gaseous AlMePh, name: methyl(phenyl)aluminium | ωB97X-D3(BJ) | zero-point energy 3.448 eV
fourth intermediate in the aqueous cleavage of the Si-N bond of Si(NH2)2F-NHSiH3 (a cluster model of silicon nitride) by water (helped by NH4⁺), 3 further explicit waters, etchant at 1 mol/L, associative path; at this point: adduct | B3LYP-D4/C-PCM | Si-N distance (bond to the leaving group) 1.720 Å | Si-O distance (new bond) 1.643 Å | angle between the new bond and the bond to the leaving group 124 degrees
RuO2 adsorbed on Ru/Si-terminated CsCl-type RuSi(110) | optB88-vdW//rev-vdW-DF2 (remark: the same calculation in rev-vdW-DF2 missed its lab check; the surface itself rearranges) | adsorption energy (negative if bound) -5.40 eV | formation energy (against Ru(s), H2O(g) and H2(g)) 0.36 eV
the reaction CH3CH(CH2)CH3* → CH3C(CH2)CH3* + H* on Al/Ni-terminated NiAl(110) | harmonic transition-state theory on rev-vdW-DF2 (remark: this method missed its lab check on barriers) | log10 of the forward rate constant in s⁻¹ (200 °C) 7.2 | log10 of the forward rate constant in s⁻¹ (300 °C) 8.3 | log10 of the forward rate constant in s⁻¹ (400 °C) 9.0 | log10 of the backward rate constant in s⁻¹ (300 °C, per site at unit coverages) 5.5
Dy$_2$O$_3$ (#206), $\mathrm{Si_{O}}$ defect | HSE06 (remark: this charge state isn't settled) | distance from the Si atom to its nearest neighbour, O (charge +6) 1.62 Å | displacement of the Si atom from the lattice site (charge +6) 2.35 Å | distance from the Si atom to its nearest neighbour, O (charge +5) 1.62 Å | displacement of the Si atom from the lattice site (charge +5) 2.41 Å | distance from the Si atom to its nearest neighbour, O (charge +4) 1.67 Å | displacement of the Si atom from the lattice site (charge +4) 2.37 Å
gaseous PbMe4, name: tetramethyllead | ωB97X-D3(BJ) | zero-point energy 3.918 eV
S substituting for Si at the metastable form of the coincidence interface of C54 TiSi2(001) with N-terminated wurtzite AlN(000-1), one solute atom per 0.79 nm², matched at 4:9 surface cells, rotated by 0.1°, AlN strained by 2.5% and 1.9%, with a the shortest axis and c the longest | r2SCAN (remark: not checked against measurements; an idealized interface, with no sites tried inside the AlN; the clean interface may be only metastable; the solute relaxes over 1 Å off that site) | segregation energy from a substitutional site in bulk TiSi2 (negative if bound) (most stable site) -0.61 eV
wurtzite GaN with Zn on 8.33% of the cation sites and Hf on 8.33% of the cation sites, (0001) film at 0% biaxial strain, one quasi-random Ga40Zn4Hf4N48 cell | r2SCAN+rVV10 (remark: not checked against measurements) | longitudinal sound speed along c at open circuit 7.28 km/s
low-density non-crystalline InGaZnO$_4$ (mass density 5.53 g/cm³), Zn atom (bonded to 4 O; 3.98 Å from the defect) at an O vacancy holding two H (charge 0; as two H on metals; the missing O was bonded to 2 In and 1 Zn; nearest metals In at 2.0 Å, Zn at 2.1 Å, In at 2.1 Å, Zn at 3.6 Å and Zn at 3.6 Å) | r2SCAN (remark: not checked against measurements; a learned potential made the glass; with the core hole its sign may differ) | initial-state Zn 1s binding-energy shift (relative to its element's mean in the defect-free film) 0.20 eV | initial-state Zn 1s binding-energy shift (relative to the same atom without the defect) 0.02 eV
diamond cubic Si (#227), nearest-neighbor $\mathrm{Zn_{Si}}$–$\mathrm{Pt_{Si}}$ pair, net spin 0 μB at charge 0 and 1 μB at charge -1 | HISS (remark: such values missed their lab check) | relaxation energy (charge 0, from the geometry of charge -1) 0.18 eV | Huang Rhys factor (charge 0, from the geometry of charge -1) 16 | effective phonon energy (charge 0, along the 0/-1 configuration coordinate) 11 meV | relaxation energy (charge -1, from the geometry of charge 0) 0.16 eV | Huang Rhys factor (charge -1, from the geometry of charge 0) 16 | effective phonon energy (charge -1, along the 0/-1 configuration coordinate) 10 meV
β-Ga$_2$O$_3$ (#12), $\mathrm{N_{O}}$ defect, on the O site with 3 Ga neighbours at a mean 1.91 Å, net spin 0 μB at charge +3 and 1 μB at charge +2, in a metastable form at charge +3 | HSE06 (remark: one charge is never the lowest (negative U); a lower electronic state was found; the host also self-traps holes; such barriers missed their lab check, and real ones can be far lower) | classical capture barrier from the configuration-coordinate curves (hole capture at charge +2) 0.12 eV | Marcus capture barrier (hole capture at charge +2) 0.12 eV
amorphous In-Ga oxide (In:Ga = 1:1), O atom (neighbours In at 2.12 Å (which has 4 O), In at 2.19 Å (5 O), In at 2.27 Å (7 O), In at 2.28 Å (5 O); 2.64 Å from the defect) at an O vacancy (charge +1; the missing O was bonded to 2 In and 1 Ga; nearest metals Ga at 2.0 Å, In at 2.1 Å, In at 2.2 Å, Ga at 3.7 Å and In at 3.7 Å) | r2SCAN (remark: not checked against measurements; a learned potential made the glass; this form is never the stable one in HSE06) | isotropic ¹⁷O hyperfine coupling -78.0 MHz | principal ¹⁷O hyperfine value (smallest in size) -65.0 MHz | principal ¹⁷O hyperfine value (middle in size) -66.0 MHz | principal ¹⁷O hyperfine value (largest in size) -102 MHz